DFT results

Calculations on trigonal AlN$_2$Sc (space group #156) (under 10 GPa pressure) with DFT (PBEsol) yield a calculated smallest valence-to-conduction band gap at the same k-point of 2.030 eV.
Calculations on rhombohedral boron monoselenide (BSe) (space group #166) with HSE06+D3 yield a calculated smallest valence-to-conduction band gap at the same k-point of 4.034 eV.
Calculations on monoclinic Br$_2$ClInSr (space group #11) ((001) in-plane biaxial strain of -1.2%) with r2SCAN-L yield a calculated smallest valence-to-conduction band gap at the same k-point of 3.111 eV.
Calculations on tetragonal MgN$_4$Sc$_2$Si (space group #121) with DFT-LDA yield a calculated smallest valence-to-conduction band gap at the same k-point of 2.968 eV.
With LC-ωPBE, we obtain for GeSi3 (space group I-42d) (+1.5% uniaxial strain along [100]) a calculated smallest valence-to-conduction band gap at the same k-point of 5.188 eV, a total energy per atom referenced to zero strain of 2.080 meV/atom and a uniaxial stress (tension positive) of 2.243 GPa.
Calculations on monoclinic zirconium molybdate (space group #15) ([100] axis strained by +2%, remaining dimensions unchanged) with HSE06 hybrid DFT yield a calculated smallest valence-to-conduction band gap at the same k-point of 4.425 eV.
With HSEsol, we obtain for hexagonal lithium telluride (Li$_2$Te) (space group #194) a calculated smallest valence-to-conduction band gap at the same k-point of 3.174 eV.
With evGW0@r2SCAN, we obtain for tetragonal Br$_4$CsH$_2$Rb (space group #97) (fixed CsRbH$_2$Cl$_4$ cell) a calculated smallest valence-to-conduction band gap at the same k-point of 7.341 eV.
Calculations on rhombohedral In$_2$P$_2$Sr (space group #166) with optB88-vdW (remark: doubtful: the gap is so narrow that the bands may be crossed or inverted) yield a calculated smallest valence-to-conduction band gap at the same k-point of 0.081 eV.
With DFT (PBEsol), we obtain for tetragonal BeCdSe$_2$ (space group #115) a calculated smallest valence-to-conduction band gap at the same k-point of 1.455 eV.
With HSE06 hybrid DFT, we obtain for BaAg2SnS2Se2 (space group C2) (-1% biaxial strain in the (001) plane) a calculated smallest valence-to-conduction band gap at the same k-point of 1.692 eV, a total energy per atom referenced to zero strain of 0.800 meV/atom and a direction-averaged in-plane stress σ$_{ip}$ (positive for tension) of -0.484 GPa.
With HLE17, we obtain for K2CdSiTe4 (space group I-42m) a calculated smallest valence-to-conduction band gap at the same k-point of 1.578 eV.